When rhombohedral AlO3Sc (R32, No. 155) is calculated with HSE06, the calculated band gap is 6.38 eV. We ran SCAN on orthorhombic HgPbSSe (Pmm2, No. 25) (at p = 6 GPa) and found that its calculated band gap is 0.00 eV. When RbNaH2O2 (Pm) is calculated with HSE06@PBE, the calculated band gap is 4.34 eV. We ran PBE on monoclinic BGaInN3 (Cm, No. 8) and found that its calculated band gap is 1.30 eV. When monoclinic O5TaV (P2_1/m, No. 11) (same cell size and shape as TaNbO5) is calculated with HSE06, the calculated band gap is 2.24 eV. When trigonal As3In4N8Y (P3m1, No. 156) (same cell size and shape as In4YSc3N8) is calculated with revTPSS, the calculated band gap is 0.00 eV. We ran HSE06@PBE on monoclinic Ga2HgS4 (C2, No. 5) and found that its calculated band gap is 2.62 eV. As measured, Ga2HgS4 (defect chalcopyrite, I-4) has a band gap of 2.84 eV (298 K). When TaNbN2 (P3m1) is calculated with r²SCAN+rVV10, the calculated band gap is 0.00 eV. We ran PBEsol on trigonal Al2C4Ta5Ti (P3m1, No. 156) and found that its calculated band gap is 0.00 eV. When LiNbO3-type LiO3Ta (-1.5% equibiaxial strain in (0001)) is calculated with LDA, the calculated band gap is 3.73 eV. In experiments on unstrained LiO3Ta (R3c), the band gap is 4.8 eV. When orthorhombic Ge2NiPd (Pmc2_1, No. 26) is calculated with PBE, the calculated band gap is 0.00 eV. When trigonal AlBN3Sc (P-3m1, No. 164) is calculated with HSE06, the calculated band gap is 0.00 eV. We ran PBEsol on hexagonal C2GaTa (P6_3mc, No. 186) and found that its calculated band gap is 0.51 eV. We ran PBE0@PBE on orthorhombic GeO4Si (Cmmm, No. 65) (under uniaxial strain of +1.2% in the [001] direction) and found that its calculated band gap is 5.75 eV. When Mg2SSe (P3m1) is calculated with PBE0@PBE, the calculated band gap is 4.52 eV. We ran PBEsol on orthorhombic MoS8VW2 (Pmm2, No. 25) and found that its calculated band gap is 0.00 eV. We ran LDA on monoclinic CdO6Zn5 (Cm, No. 8) (under uniaxial strain of +1.6% in the [001] direction) and found that its calculated band gap is 0.55 eV. When InAl3O6 (R3) (+2% biaxial strain in the (0001) plane) is calculated with GW (G0W0@PBEsol), the calculated band gap is 5.43 eV. When rhombohedral Al2AsSb (R3m, No. 160) (+1.5% equibiaxial strain in (0001)) is calculated with GW (G0W0@PBE), the calculated band gap is 1.26 eV. When MgScSe2I (I-4m2) is calculated with HSE03, the calculated band gap is 2.44 eV. We ran LDA+SOC on InGa3Se3S (P3m1) (at 3 GPa) and found that its calculated band gap is 0.50 eV. We ran vdW-DF2 on hexagonal MoO2S2W (P-6m2, No. 187) (at p = 6 GPa) and found that its calculated band gap is 0.00 eV. When hexagonal AlBNP (P-6m2, No. 187) (under uniaxial strain of +2% in the [11-20] direction) is calculated with PBEsol+D3(BJ), the calculated band gap is 0.15 eV. When zinc-blende GaN is calculated with PBE+D3(BJ), the calculated band gap is 1.68 eV. In experiments on it, the band gap is 3.23 eV (zincblende, direct, modulated photoreflectance).